First-principles data

When the reaction Mo(CH2CHCH2)Cp(CO)2* + O* → Mo(CH2CCH2)Cp(CO)2* + OH* on Mo(111) is calculated with r2SCAN+rVV10//rev-vdW-DF2 (remark: the same calculation in rev-vdW-DF2 missed its lab check), the activation barrier with respect to the separately adsorbed reactants is 1.52 eV.
We ran rev-vdW-DF2 on the reaction Ir(hfac)(CO)2* + O* → Ir(CF3C(O)CC(CF3)O)(CO)2* + OH* on Ir(100) (hfac: hexafluoroacetylacetonate) (remark: this method missed its lab check) and found that its activation barrier with respect to the separately adsorbed reactants is 1.10 eV.
When Al(CH$_3$)$_2$* + RhCl(CO)$_2$* → Al(CH$_3$)$_2$Cl* + Rh(CO)$_2$* on Rh(100) is calculated with RPBE//rev-vdW-DF2, the activation barrier with respect to the separately adsorbed reactants is 0.44 eV.
When the reaction Ru(PhEt)(chd)* + O* → Ru(chd)* + cyclo[C(CH2CH3)(O)CHCHCHCHCH]* on Ru(0001) precovered with 5.0 O per nm² (1.59 nm² cell, PhEt: ethylbenzene, chd: 1,3-cyclohexadiene) is calculated with RPBE//rev-vdW-DF2 (remark: only an estimate, as no saddle converged), the activation barrier with respect to the separately adsorbed reactants is 2.00 eV.
When the reaction Ru(Cp)* + H* → Ru* + CpH* on Al/Ru-terminated RuAl(110) is calculated with optB88-vdW//rev-vdW-DF2 (remark: the same calculation in rev-vdW-DF2 missed its lab check; only an estimate, as no saddle converged), the activation barrier with respect to the separately adsorbed reactants is 2.43 eV.